1. CH₃N(CH₂)CH₂C(CH₂)O* + O* → CH₂N(CH₂)CH₂C(CH₂)O* + OH* on Cu(111): r2SCAN+rVV10//rev-vdW-DF2 (remark: not checked against measurements) reaction energy relative to isolated adsorbed species, without coadsorbate interactions 0.23 eV
2. O₃* → O₂* + O* on Ru(101̄5): RPBE//rev-vdW-DF2 (remark: not checked against measurements) reaction energy relative to isolated adsorbed species, without coadsorbate interactions -3.20 eV